First-principles data

an adlayer of CH3C on Ni(111), 0.85 nm² cell / optB88-vdW//rev-vdW-DF2 (remark: not checked against measurements) / mean reaction energy per adsorbate for forming the adlayer from CH₄(g) and H₂(g), at 9.4 nm⁻²: 1.59 eV / mean reaction energy per adsorbate for forming the adlayer from CH₄(g) and H₂(g), at 10.6 nm⁻²: 1.89 eV
gas-phase dissociative electron attachment e⁻ + PH2(OiPr) → PH2⁻ + OiPr / PBE0-D3(BJ)//ωB97X-D3(BJ) (remark: not checked against measurements) / reaction threshold energy from thermochemistry at 0 K: 2.08 eV
amorphous SiO2 of low density, reaction Si-O + HF → Si-F + H-O of one molecule with one Si-O bond, at one 1.61 Å bond picked for a low transition state, with the attacked Si bonded to 4 O, and the leaving O to 2 Si at an angle of 125° to the bond / r²SCAN+rVV10 (remark: this method missed its lab check on reaction energies; the glass is a bond-switching model) / G(products) − G(reactants) at 25 °C with each gas at 1 bar: 0.07 eV / G(products) − G(reactants) at 400 °C with each gas at 1 bar: 0.61 eV / G(products) − G(reactants) at 900 °C with each gas at 1 bar: 1.30 eV
cluster of 2 Rh atoms on the 2×1-reconstructed Si(100) surface with one Cl adsorbed on each dimer atom, best structure found, including reacted configurations / r²SCAN+rVV10 (remark: an atom lies within the surface; it reacts with the surface, and a lower structure may well be missing) / closest Rh···Rh contact within the cluster: 2.70 Å / shortest interatomic distance to Si in the surface: 2.29 Å / total Hirshfeld spin moment of the cluster: 0.0 μ_B / binding energy of the cluster to the surface, relative to the free cluster in the same frozen geometry (positive if bound): 8.67 eV
beta-gallium oxide, Pb-for-Ga substitution (Pb_Ga), most stable geometry for each charge state / HSE06 (remark: not checked against measurements) / minimum eigenvalue of the elastic dipole tensor P(q = +1), electron chemical potential at the VBM (positive for a defect that expands the host): 10.2 eV / elastic dipole P_mid (intermediate eigenvalue, positive for outward expansion of the crystal), charge +1, E_F = VBM: 12.2 eV / largest principal elastic dipole component, q = +1, Fermi level referenced to and set at the VBM (positive sign for lattice dilation): 14.1 eV
dissociation of adsorbed BHI₂ into adsorbed BI₂ and H on Cu(111) / harmonic transition-state theory on RPBE//rev-vdW-DF2 (remark: only an estimate, as no saddle converged) / base-10 logarithm of the per-site reverse rate constant in s⁻¹ at 300 °C and unit coverages: 8.2 / log10 γ at 300 °C, γ = reaction probability per gas-surface collision: -7.9
prereactive complex in the gas-phase abstraction reaction of H atoms with AlCl₃ forming AlCl₂ and HCl, doublet spin state / PBE0-D3(BJ)//ωB97X-D3(BJ) (remark: not checked against measurements) / enthalpy relative to the separated reactants at 298 K: -15.2 kJ mol⁻¹
CO2 adsorbed on Si-terminated Mo3Si(110) / optB88-vdW//rev-vdW-DF2 (remark: the same calculation in rev-vdW-DF2 missed its lab check on binding energies) / adsorption Gibbs free energy ΔG_ads(T, p) at T = 200 °C and p = 10 Pa, harmonic approximation: 0.74 eV / adsorption Gibbs free energy ΔG_ads(T, p) at T = 300 °C and p = 10 Pa, harmonic approximation: 1.00 eV / adsorption Gibbs free energy ΔG_ads(T, p) at T = 400 °C and p = 10 Pa, harmonic approximation: 1.24 eV
cation-codoped polar orthorhombic HfO₂ containing Y (12.5% of cation sites) and Ta (12.5% of cation sites), stress-free, one Hf₂₄Y₄Ta₄O₆₄ SQS, homogeneous ferroelectric reversal, oxygen shifting across the cation planes via the Pbcm phase / r2SCAN (remark: the same calculation in r2SCAN+rVV10 missed its lab check; real films switch at far lower fields) / intrinsic coercive field for forward switching, from the steepest slope of the energy path: 18.0 MV/cm / intrinsic E_c from the steepest slope of the path (backward): 18.5 MV/cm
H-terminated Si(001)-(2×1), reaction H* + H* → H2(g) (recombinative desorption) at the two atoms of one dimer (Si-H and Ge-H), slab model with a 2.36 nm² lateral cell / transition-state theory on rev-vdW-DF2//r²SCAN+rVV10 (remark: r2SCAN+rVV10 missed its lab check on barriers; a higher saddle may lie on the way; other bonds change too; the surface rearranged as it relaxed) / log10 of k in 1/s for the activated step at a temperature of 400 °C: -1.6 / log10 of k in 1/s for the activated step at a temperature of 600 °C: 1.9 / log10 of k in 1/s for the activated step at a temperature of 800 °C: 4.1 / log10 of k in 1/s for the activated step at a temperature of 1000 °C: 5.6
reaction Ru(CH2CHCHCH2)(PhEt)* → Ru(cyclo[C(CHCH3)CHCHCHCHCH])(CH2CHCHCH2)* + H* on Ru(0001) precovered with 1.3 PhEt per nm², 1.59 nm² cell, PhEt: ethylbenzene / RPBE//rev-vdW-DF2 / transition-state level on the energy profile, with the gas-phase reactant as zero: 1.42 eV / coverage-induced shift of the transition-state energy from its clean-surface value, both relative to the gas phase: 1.27 eV
low-density a-InGaZnO₄ (ρ = 5.24 g/cm³), O vacancy (charge +1; the missing O was bonded to 2 Ga and 1 Zn; nearest metals Ga at 1.8 Å, Zn at 2.1 Å, Ga at 2.7 Å, Zn at 3.1 Å and Zn at 3.6 Å) / HSE06 on r²SCAN geometries (remark: not checked against measurements; a learned potential made the glass; this form is never the stable one in HSE06) / rms width of the whole ESR spectrum from In, Ga and H hyperfine coupling: 111.7 mT / standard deviation σ of the entire In, Ga and H hyperfine pattern in ESR after removing the nucleus with the largest contribution: 7.9 mT / spin PR (fraction of the ~170-atom supercell): 0.023
hydroxylated α-Al2O3(0001), with 15.3 bridging OH per nm², band of the bend of OH bonded to two Al and Mo (the 3rd highest in wavenumber of 4 such; one mode per cell) at the reacting site after the step O-H* + MoOCl4 → O-MoOCl3* + HCl, 1.4 nm² cell / PBEsol (remark: not checked against measurements; the product may have lower forms; rough, from few k-points) / infrared band strength per cell, summed over the two in-plane axes: 310 km/mol
rearranged form of amorphous Si3N4 with F and NH, after replacing 5.2 N per nm² by 3 F each, reaction N(surface) + 3/2 F2(g) → 3 F(surface) + 1/2 N2(g), periodic surface cell, 1.16 nm² in area / RPBE//r²SCAN+rVV10 (remark: not checked against measurements; a rebuilt layer, which a real surface needn't reach; its edge-sharing tetrahedra may be unusually reactive; one patch of a glass that a learned potential made) / mean ΔE_rxn from zero up to this coverage: -9.99 eV
TiO₂ in its rutile form, P21/c film in (101) orientation, in-plane lattice locked to IrO₂, ideal rutile coordinate system / LDA (remark: not checked against measurements) / a-axis lattice constant: 4.603 Å / unit-cell dimension b: 4.440 Å / cell length c: 2.927 Å / V/f.u.: 29.91 Å³ / maximum deviation of the cell angles from 90°: 0.4 °
rock-salt magnesium oxide, Ba-for-Mg substitution (Ba_Mg) / DD-RSH-CAM / shortest Ba–O bond length, q = 0: 2.37 Å / Ba displacement from the ideal lattice site, charge state 0: 0.00 Å
clean W(110), reaction Hf(NMe2)4 → C8H23HfN4* + H* (by C-H scission; Hf(NMe2)4 = tetrakis(dimethylamido)hafnium) at a full inhibitor layer of ethanol (bound by EtOH → C2H5O* + ½ H2; 6.7 per nm²), less one molecule per cell,, 10 Pa gas pressure, 1.48 nm² cell / transition-state theory on rev-vdW-DF2//r²SCAN+rVV10 (remark: not checked against measurements; its electronic state is in doubt; the reference layer relaxed to a lower form; with estimated vibrations) / E_a(from adsorbed state, 250 °C) in the Arrhenius rate law: 1.26 eV / log10 of the rate constant from the adsorbed state in s⁻¹ at 250 °C: -3.6
gaseous SnMe(NMe2)3⁺, doublet, cation of: tris(dimethylamido)(methyl)tin / ωB97X-D3(BJ) / Hirshfeld atomic charge of Sn: 0.69 e / Hirshfeld (stockholder) charge of the coordinated methyl group: 0.00 e / Hirshfeld charge of the most electron-rich dimethylamido ligand: -0.05 e / highest sum of Hirshfeld atomic charges within one dimethylamido ligand: 0.41 e / Hirshfeld spin population on the Sn atom: 0.02 / Hirshfeld spin population ρ_s(CH₃): 0.00
van der Waals stack of two identically oriented BN monolayers in the Ab Bc arrangement, under 4 GPa of vertical compressive stress, atomic planes lettered upward, capitals mark anions / HSE06-D3(BJ) on r²SCAN+rVV10 geometries (remark: not checked against measurements) / electrostatic potential jump from the vacuum below to the vacuum above: 205.8 mV
bare TiN(100) surface, MoO2Cl2 adsorbed on a full inhibitor layer of hexanethiol (bound by HexSH → C6H13S* + ½ H2; 5.6 per nm²), less one molecule per cell,, 10 Pa gas pressure, 1.78 nm² cell / transition-state theory on rev-vdW-DF2//r²SCAN+rVV10 (remark: not checked against measurements; with estimated vibrations) / common logarithm of the fraction of sites occupied by the intact molecule at equilibrium at 400 °C, disregarding reactions: 0.0
reaction Al(CH3CH(CH2)CH3)2(CH3)* → Al(CH3CH(CH2)CH3)2* + CH3* on Al-terminated Al3Ta(110) / RPBE//rev-vdW-DF2 / transition-state level on the energy profile, with the gas-phase reactant as zero: 0.46 eV
splitting of the silicon model compound Si(OH)F₂-SiH₃ at the Si-Si bond by HF in water, extra explicit waters: 3, etchant: 1 M, mechanism: associative / DLPNO-CCSD(T)/CBS//B3LYP-D4 plus ωB97M-V/SMD solvation (remark: this method missed its lab check) / ΔG_PC relative to isolated reactants (T = 25 °C): -84.6 kJ mol⁻¹
the gas-phase dissociation BF3(NCMe) → BF2(NCMe) + F, NCMe: acetonitrile / CCSD(T)//ωB97X-D3(BJ) (remark: not checked against measurements) / bond dissociation energy at 0 K: 6.01 eV
B at the Σ7 (321)[-111] symmetric tilt grain boundary in fcc Rh, one solute atom per 0.81 nm² / r2SCAN (remark: not checked against measurements; the host has moments that may be an artifact) / interstitial free-surface segregation energy relative to bulk Rh, solute left where the cleavage places it (negative when bound): -0.78 eV
CsCl-type AgCd / TASK (remark: not checked against measurements; the lattice has imaginary phonons at 295 K in one or more functionals) / ballistic conductance per unit area across the (001) plane: 0.834 ×10¹⁵ S/m² / ballistic conductance per unit area across the (110) plane: 0.810 ×10¹⁵ S/m² / ballistic conductance per unit area across the (111) plane: 0.859 ×10¹⁵ S/m² / direction-averaged specific Sharvin conductance: 0.831 ×10¹⁵ S/m²
the reaction CH3C* → CH3* + C* on Al-terminated RuAl(100) / rev-vdW-DF2 (remark: not checked against measurements) / energy of reaction with all species adsorbed separately: -0.09 eV
Hf₀.₅Zr₀.₅O₂ (Pca2₁) doped with Ce at 6.25% of the cation sublattice, (001) layer strained biaxially by -3%, random alloy modelled by a single Hf₁₅Zr₁₅Ce₂O₆₄ SQS, no domain walls, long axis as 1 and polarization direction as 3, fluorite taken as the nonpolar reference / LDA (remark: not checked against measurements) / elastic constant C44: 91 GPa / elastic constant C55: 103 GPa / elastic constant C66: 153 GPa
the aqueous cleavage of the Si-O bond of Si(CH3)2F-OSiH3 (a cluster model of a low-k organosilicate) by H3PO4, 3 further explicit waters, etchant at 1 mol/L, associative path / r²SCAN-D4/SMD//B3LYP-D4 (remark: this method missed its lab check; in ωB97M-V/SMD it lies below a neighboring minimum, so is no barrier from that side) / Gibbs free energy of the first transition state (Si-O bond formation) relative to the separated reactants at 25 °C: 73.4 kJ mol⁻¹
gaseous InH3(PMe3), name: trihydrido(trimethylphosphine)indium / CCSD(T)//ωB97X-D3(BJ) (remark: not checked against measurements; the ion is at best metastable; a dipole-bound anion wouldn't show in this basis) / adiabatic electron affinity for forming the anion as weakly bound fragments: -0.04 eV
t-phase ZrO₂ (P42/nmc) with 18.8% Gd (cation-site basis) and 4.69% compensating O vacancies (O-site basis), stress-free, Zr₂₆Gd₆O₆₁ SQS supercell, one configuration / PBEsol (remark: not checked against measurements; the tetragonal cell is distorted, and is tetragonal only on average; nearer to cubic than to tetragonal) / mean high-frequency relative permittivity: 5.34
AlH₂(N(CH₃)₂)(a) → AlH(N(CH₃)₂)(a) + H(a) on molybdenum(110) / optB88-vdW//rev-vdW-DF2 (remark: the same calculation in rev-vdW-DF2 missed its lab check) / activation energy from the adsorbed reactant: 0.03 eV / transition-state level on the energy profile, with the gas-phase reactant as zero: -3.05 eV
gaseous Ru(PF3)3, name: tris(trifluorophosphine)ruthenium / PBE0-D3(BJ)//ωB97X-D3(BJ) (remark: a ground state's spin is unsure) / singlet–triplet electronic energy gap (E_T − E_S): 0.01 eV